Simulation summary

Neutral S on the Pt site in PtSnS4 in P3m1 (pure-element reservoirs, 24-atom supercell) was studied in MACE-MPA-0+D3(BJ) (machine-learned potential), where its formation energy equals 2.12 eV. An In-for-Al substitution in Al3NiTa2 in R-3m (sublattice concentration 1/12) was studied in r2SCAN+SOC, where its density of states within about 0.4 eV of the Fermi level equals 0.520 states/eV per atom. Au2KPSe4 in I222 was studied in DFT (r2SCAN), where its median energy of the optical transitions equals 4.910 eV. A neutral Ga vacancy in Ba2GaSi3 in Fmmm (24-atom cell) was studied in HSE12s, where its density of states within about 0.4 eV of the Fermi level equals 0.382 states/eV per atom. The (11-20) surface of Na2ScO6I in R-3 (5.5 Å film) was studied in DFT (PBEsol), where its electron affinity equals 4.28 eV. Neutral Mg on the Ru site in RuMg2H6 in Fm-3m (cell size N_atoms = 72) was studied in DSH, where its computed widest gap near the Fermi level equals 4.589 eV and its computed gap between filled and empty levels equals 4.589 eV. Within r2SCAN+SOC, Hf3C2N in P-3m1 (remark: doubtful: it includes the strain energy of another functional's geometry) is found to have a formation energy of -1.46 eV/atom. A Lu-for-Sc substitution in In2ScYN4 in C2/m (sublattice concentration 1/4) was studied in r2SCAN+rVV10+SOC (remark: doubtful: it includes the strain energy of another functional's geometry), where its substitution energy equals 0.02 eV. Mg2SrBa2As4 in C2/m was studied in vdW-DF3-opt2, where its computed band gap equals 0.00 eV. Within DFT (r2SCAN), BaSr3O3 in R3m is found to have an electron effective mass of 0.38 m_e. A neutral Ca vacancy in CaHe2ZrF6 in Fm-3m (40-atom cell, from the pure elements) was studied in r2SCAN+D3(BJ)-ATM (remark: doubtful: the cell's symmetry or starting geometry may have kept it from a lower structure), where its formation energy equals 16.84 eV. Within DFT (LDA), a neutral Ti vacancy (site 1 of 2) in Ti6C5F in C2/m (pure-element reservoirs, 36-atom supercell) (remark: doubtful: it includes the strain energy of another functional's geometry) is found to have a formation energy of 6.95 eV. Within r2SCAN+SOC, SrLaAgIn in F-43m (remark: doubtful: it includes the strain energy of another functional's geometry) is found to have a formation energy of -0.43 eV/atom. Within hybrid DFT (HSE06), a neutral Rh interstitial in Ca2TiRh4As3 in P-4m2 (30-atom cell, from the pure elements) (remark: doubtful: it includes the strain energy of another functional's geometry) is found to have a formation energy of 0.94 eV. Within DFT (r2SCAN), an Al4AuPd(101) slab in P4/mmm (3.4 Å thin film) (remark: doubtful) is found to have a work function of 4.29 eV. MoSi2-type AlAu2 was studied in WC, where its density of states within about 0.4 eV of the Fermi level equals 0.235 states/eV per atom. A Cu-for-Cr substitution in Rh2CrSb in I4/mmm (sublattice concentration 1/8) was studied in DFT (r2SCAN), where its lattice constant a equals 4.098 Å, its lattice constant c equals 7.224 Å, its mean distance from the doped site to its 12 nearest neighbours equals 2.788 Å and its change in volume per atom equals -0.539 %. An As-for-Ge substitution (5-fold site) in Au4MgBa2Ge3 in C222 (sublattice concentration 1/9) was studied in PET-OMat-S (machine-learned potential), where its substitution energy equals -0.30 eV. The (010) surface of SbGaS2Te in Cc (9.3 Å film) was studied in hybrid DFT (HSE06), where its computed band gap equals 1.30 eV. Within DFT (r2SCAN), a FeNaP(100) slab in P4/nmm (11.3 Å thin film) (remark: doubtful) is found to have a magnetic moment of 0.34 μB/atom. A P-for-Te substitution (site 1 of 2) in WTa2Se4Te2 in P3m1 (sublattice concentration 1/8) was studied in hybrid DFT (HSE06) (remark: doubtful: it includes the strain energy of another functional's geometry), where its substitution energy equals 0.32 eV. Within DFT (r2SCAN), neutral Sb on the Ir site (site 3 of 3) in SnIr4Sr2Sb3 in P-4m2 (cell size N_atoms = 30) is found to have a mean outward shift of the defect site's first shell of neighbours of 0.235 Å and a largest shift of a host atom of 0.660 Å. Within r2SCAN+D3(BJ), a neutral Ga vacancy in ordered In0.75Ga0.25Se in R3m (pure-element reservoirs, 32-atom supercell) (remark: doubtful) is found to have a formation energy of 2.47 eV. Within DFT (PBEsol), a Ru6V5Mg(001) slab in Immm (12.6 Å thin film) is found to have a density of states within about 0.2 eV of the Fermi level of 0.913 states/eV per atom. A Ca-for-Cd substitution in chalcopyrite cadmium tin phosphide (sublattice concentration 1/8) was studied in hybrid DFT (HSE06), where its computed widest gap near the Fermi level equals 1.237 eV and its computed gap between filled and empty levels equals 1.237 eV. In the lab, undoped CdSnP2 (chalcopyrite, I-42d) shows a band gap of 1.17 eV (direct, lowest interband transition A). Within HSE12s, YPdZnGe2 in I-4m2 is found to have a density of states within about 0.4 eV of the Fermi level of 0.180 states/eV per atom. Within TM, NbMnCdZnO6 in P1 is found to have a largest spin moment on one atom of 3.582 μB. A Cd-for-Al substitution (4-fold site) in dicalcium aluminate in Ima2 (sublattice concentration 1/8) was studied in r2SCAN0, where its computed widest gap near the Fermi level equals 4.189 eV, its computed gap between filled and empty levels equals 0.626 eV, its net spin moment of the cell equals 1 μB and its largest spin moment on one atom equals 0.271 μB. Al2In4P3Sb2As in R3 was studied in DFT (r2SCAN) (remark: doubtful: the gap is so narrow that the bands may be inverted), where its hole mass (harmonic mean over directions) equals 0.159 m_e. Within TASK, a GaFrS2(001) slab in C2/c (10.9 Å thin film) is found to have an ionization potential of 5.40 eV. Within hybrid DFT (HSE06), a neutral Cu vacancy (4-fold site) in Ga4Cu3IrSr2 in P-4m2 (pure-element reservoirs, 30-atom supercell) (remark: doubtful: it includes the strain energy of another functional's geometry) is found to have a formation energy of 0.44 eV. Within MACE-MPA-0 (machine-learned potential), the (110) surface of LaY2Cu in P4/mmm (9.9 Å film) is found to have a surface energy of 0.77 J/m2.